Calculated properties

Q: What does DFT-LDA give for polar Pca2₁ HfO₂ containing Gd on 6.25% of cation sites together with compensating O-site vacancies on 1.56% of O sites (epitaxial constraint: polar phase (001), biaxial strain +1%, orientation of lowest energy for this phase, 1 SQS, Hf₃₀Gd₂O₆₃) (remark: not checked against measurements)?
A: The energy relative to the polar Pca21 film is -5.4 meV per formula unit.

Task: estimate the r2SCAN meta-GGA result for O on N's site with added H near the interface of pseudomorphic Al0.25Ga0.75N on GaN(0001) (in the GaN, 4.2 Å away from interface 1 with Al₀.₂₅Ga₀.₇₅N, gallium face (0001)) (remark: one site in one model; a metastable level in HSE06; the passivant doesn't stay bonded at the defect; the same calculation in HSE06 missed its lab check).
Answer: transition level above valence band of GaN (+1/0) 0.84 eV

Task: estimate the HSEsol result for F on O's site next to Li on Be's site in wurtzite BeO [P63mc] (in its lowest form at each charge) (remark: not checked against measurements).
Answer: lowest principal value of the elastic dipole (positive if it expands the crystal) (charge 0) 6.4 eV, middle principal value of the elastic dipole (positive if it expands the crystal) (charge 0) 7.3 eV and highest principal value of the elastic dipole (positive if it expands the crystal) (charge 0) 7.9 eV

Task: estimate the r2SCAN+rVV10 result for clean monoclinic HfO₂(001) substrate after B₂H₆ adsorption (molecular adsorption, coverage 0.95 nm⁻²) (remark: the surface is metastable, as it has a lower form; at best metastable, as a reacted form is lower in r2SCAN+rVV10; a bond of the surface opens).
Answer: shortest bond from adsorbate H to surface Hf 2.20 Å and largest change in B-H bond length on adsorption 0.034 Å